First-principles data

Q: What does evGW0@r2SCAN give for C9H8ClNO3 [P-1, #2] (at 3 GPa)?
A: The calculated smallest direct gap is 5.650 eV.

Task: estimate the r2SCAN+rVV10 result for BiSr2AsO2Te3 [Cm, #8].
Answer: calculated smallest direct gap 1.278 eV

Q: What does B1WC give for chalcopyrite GaCuTe2 (uniaxial strain ε = -0.5% along [110])?
A: The calculated smallest direct gap is 1.253 eV.
As measured, unstrained GaCuTe2 (chalcopyrite, I-42d) has a band gap of 1.24 eV (direct).

Task: estimate the r²SCAN result for CdBa4O5 [I4/m, #87].
Answer: calculated smallest direct gap 2.667 eV

Task: estimate the optPBE-vdW result for Pb4STe3 [P4/mmm, #123] (uniaxial strain ε = +1% along [001]).
Answer: calculated smallest direct gap 0.364 eV

Task: estimate the HSE06 result for YBiC3N6 [Cm].
Answer: calculated smallest direct gap 3.181 eV and median energy of the optical transitions 6.420 eV

Q: What does TM give for CaMgOS [P63mc]?
A: The calculated smallest direct gap is 3.635 eV.

Q: What does optB88-vdW give for C6H10O3 [P32, #145]?
A: The calculated smallest direct gap is 4.396 eV.

Task: estimate the BLYP result for Ta2YLaO8 [P2, #3].
Answer: calculated smallest direct gap 4.218 eV

Q: What does HSE06+D3 give for C3H12AlN [R3m, #160] (keeping the C3H12GaN lattice)?
A: The calculated smallest direct gap is 6.804 eV.

Q: What does PBEsol give for Al3K2 [I4/mmm, #139] (keeping the K2In3 lattice)?
A: The calculated smallest direct gap is 0.200 eV.

Task: estimate the DD-r2SCANH result for Sr8SnPbO12 [R-3] (+2% uniaxial strain along [11-20]).
Answer: calculated smallest direct gap 4.834 eV and median energy of the optical transitions 11.00 eV